Simulation summary

[r2SCAN+rVV10] Ni7B3 (space group P63mc, hexagonal), neutral B_Ni (site 2 of 3), in the nickel-rich limit, using a cell of 40 atoms: formation energy = 2.9 eV
[MACE-MPA-0 (machine-learned potential)] Fe3Co2Pd4Ni3 (space group Pmm2, orthorhombic), neutral Vac_Pd (site 2 of 4), 48-atom host supercell, chemical potentials taken from the elemental phases: formation energy = 2.0 eV
[r2SCAN+SOC] In3Al2N3As2 (space group Cm, monoclinic), neutral Li_i, 30-atom host supercell, chemical potentials taken from the elemental phases (remark: doubtful: it includes the strain energy of another functional's geometry): formation energy = 0.0 eV
[MACE-MPA-0 (machine-learned potential)] Ti4Cu3Al (space group P4mm, tetragonal), neutral Vac_Ti (site 3 of 4), 32-atom host supercell, chemical potentials taken from the elemental phases: formation energy = 2.3 eV
[HSE06] Sr4BiBr5 (space group C2/m, monoclinic), neutral H_i, 30-atom host supercell, chemical potentials taken from the elemental phases (remark: doubtful: it includes the strain energy of another functional's geometry): formation energy = 1.2 eV
[PET-OMat-S (machine-learned potential)] In6PSb5 (space group Cm, monoclinic), neutral P_Sb (site 2 of 5), 36-atom host supercell, chemical potentials taken from the elemental phases: formation energy = 0.0 eV
[rMS-RPBEl] Cd4SeTe3 (space group Pm), neutral Cd-on-Te antisite (site 4 of 6), 32-atom cell, from the pure elements (remark: doubtful: it includes the strain energy of another functional's geometry): formation energy = 2.6 eV
[PET-OMAD-S (machine-learned potential)] TaTi3Si2Ge2 (space group Pmm2, orthorhombic), neutral Ta_Ge (site 1 of 2), 32-atom host supercell, chemical potentials taken from the elemental phases: formation energy = 0.7 eV
[PET-OMat-S (machine-learned potential)] Ga7PAs6 (space group R3m, rhombohedral), neutral Vac_Ga (site 7 of 7), 42-atom host supercell, chemical potentials taken from the elemental phases: formation energy = 2.9 eV
[r2SCAN-L] Ti6Sn2O (space group P-3m1, trigonal), neutral Sn_i, 27-atom host supercell, chemical potentials taken from the elemental phases (remark: doubtful: it includes the strain energy of another functional's geometry): formation energy = 4.9 eV
[PBEsol] zirconium monochloride (ZrCl), neutral Vac_Zr in a sheet, in the zirconium-rich limit, using a cell of 36 atoms: formation energy = 3.0 eV
[rev-vdW-DF2] CdSnS2 (space group P4/mmm), neutral Sn vacancy, 32-atom cell, from the pure elements (remark: doubtful: it includes the strain energy of another functional's geometry): formation energy = 0.6 eV
[r²SCAN] TaCo2Cu (space group P4/mmm), neutral Co vacancy, 32-atom cell, from the pure elements: formation energy = 1.9 eV
[r2SCAN+SOC] YAuIn (space group P31m, trigonal), neutral Au_In, 27-atom host supercell, chemical potentials taken from the elemental phases (remark: doubtful: it includes the strain energy of another functional's geometry): formation energy = 0.1 eV
[HSE06] Sc8As3Te4S (space group R-3m), neutral As vacancy, 32-atom cell, from the pure elements (remark: doubtful: it includes the strain energy of another functional's geometry): formation energy = 4.3 eV
[optPBE-vdW] NaSc2BiO6 (space group R3, rhombohedral), neutral Vac_Bi, 40-atom host supercell, chemical potentials taken from the elemental phases (remark: doubtful: it includes the strain energy of another functional's geometry): formation energy = 9.2 eV